According to rev-vdW-DF2, H$_4$SnN$_2$F$_2$ [C2/m] (remark: doubtful) has an orientationally averaged effective hole mass (harmonic average) of 1.032 m₀. At the PBE level, MgCd$_2$ZnO$_4$ [Amm2] shows an orientationally averaged effective hole mass (harmonic average) of 0.403 m₀, a Hill-averaged shear modulus G$_H$ of 24.78 GPa, a Young's modulus (Voigt–Reuss–Hill average) of 68.55 GPa, a ν$_H$ of 0.383, a longitudinal acoustic velocity (polycrystalline average) of 5.018 km s⁻¹ and a transverse elastic wave velocity in the polycrystal of 2.183 km s⁻¹. At the LDA level, a nanosheet of Hf$_2$SSe$_3$ [Pm] (1 ML) shows an orientationally averaged effective hole mass (harmonic average) of 0.182 m₀. According to PBE, Ti$_4$Pt$_4$Sn$_3$Pb [P$\bar{4}$3m] has an orientationally averaged effective hole mass (harmonic average) of 0.723 m₀. According to LDA, a sheet of InGaS2 [R3m] (2 layers) has an orientationally averaged effective hole mass (harmonic average) of 3.226 m₀. According to r2SCAN, SnGeS$_2$ [Pmc2$_1$] has an orientationally averaged effective hole mass (harmonic average) of 0.603 m₀. At the PBEsol level, HfGeSn$_4$N$_8$ [Pm] (remark: doubtful) shows an orientationally averaged effective hole mass (harmonic average) of 1.483 m₀. According to LDA, Na$_2$Bi$_2$SeS$_3$ [Imm2] (remark: doubtful: the k-points may have missed a band edge, or a crossing of bands) has an orientationally averaged effective hole mass (harmonic average) of 0.116 m₀. According to RPBE, Li4Zn4AsP3 [P-43m] has an orientationally averaged effective hole mass (harmonic average) of 0.195 m₀ and a LiZnP–LiZnAs mixing energy (F$\bar{4}$3m endmembers as reference) of 3.993 meV atom⁻¹. According to PBEsol, InGaAlN$_3$ [Cm] has an orientationally averaged effective hole mass (harmonic average) of 0.492 m₀. At the PBE level, KTl$_2$Li$_3$I$_3$Br$_3$ [Cm] shows an orientationally averaged effective hole mass (harmonic average) of 0.856 m₀. At the PBEsol level, ZnInAlO$_4$ [Imma] (remark: doubtful) shows an orientationally averaged effective hole mass (harmonic average) of 1.294 m₀. According to PBE, InB$_2$Al$_3$P$_6$ [Cm] has an orientationally averaged effective hole mass (harmonic average) of 0.390 m₀. According to PBE+D3(BJ), Br6 Cl6 K3 Rb1 Se2 [R3m] (remark: doubtful) has an orientationally averaged effective hole mass (harmonic average) of 1.305 m₀. At the WC level, Ta$_3$NbO$_{10}$ [P1] shows an orientationally averaged effective hole mass (harmonic average) of 3.759 m₀. At the PBE+D3(BJ) level, BiSbSe$_2$I$_2$ [Pmc2$_1$] (remark: doubtful) shows an orientationally averaged effective hole mass (harmonic average) of 0.620 m₀. At the r²SCAN+rVV10 level, WMoSe3Te [Pmn21] shows an orientationally averaged effective hole mass (harmonic average) of 1.007 m₀. At the LDA level, tetralithium silicate (Li$_4$SiO$_4$) [Cmcm] shows an orientationally averaged effective hole mass (harmonic average) of 2.642 m₀. At the vdW-DF-cx level, Li4Si2PN3 [Amm2] shows an orientationally averaged effective hole mass (harmonic average) of 0.920 m₀. At the r2SCAN level, CdHgBeZnS$_4$ [Cm] shows an orientationally averaged effective hole mass (harmonic average) of 0.458 m₀ and a CdHgZn$_2$S$_4$–CdHgBe$_2$S$_4$ mixing energy (P3m1 endmembers as reference) of -1.253 meV atom⁻¹. According to PBE, Sb$_4$S$_3$Te$_3$ [C2/m] has an orientationally averaged effective hole mass (harmonic average) of 0.354 m₀. At the r2SCAN level, ZrSi$_2$N$_4$ [P2$_1$/m] (remark: doubtful) shows an orientationally averaged effective hole mass (harmonic average) of 1.518 m₀. According to r2SCAN, a nanosheet of InGaSeTe [R3m] (2 layers thick) has an orientationally averaged effective hole mass (harmonic average) of 2.593 m₀. According to LDA (VWN), a nanosheet of CaFCl [P3m1] (1 ML) has an orientationally averaged effective hole mass (harmonic average) of 1.428 m₀.